First-principles data

crystal & method & remark & result \\
\hline
single tungsten adatom on copper (111) subjected to 1.5% in-plane biaxial compression & transition-state theory on r²SCAN+rVV10 & not checked against measurements; only a scale, as the barrier is under 3 kT & k$_{hop}$ per path along the easiest direction (T = 25 °C) 6.3e+11 s⁻¹; k$_{hop}$ per path along the easiest direction (T = 100 °C) 7.3e+11 s⁻¹; k$_{hop}$ per path along the easiest direction (T = 250 °C) 8.5e+11 s⁻¹; k$_{hop}$ per path along the easiest direction (T = 400 °C) 9.3e+11 s⁻¹ \\
individual copper adatom on a two-monolayer pseudomorphic rhenium film on Ru(0001) & transition-state theory on RPBE with r²SCAN+rVV10's prefactor & not checked against measurements; the added element's arrangement is assumed & k$_{hop}$ per path along the easiest direction (T = 25 °C) 1.3e+10 s⁻¹; k$_{hop}$ per path along the easiest direction (T = 100 °C) 3.6e+10 s⁻¹ \\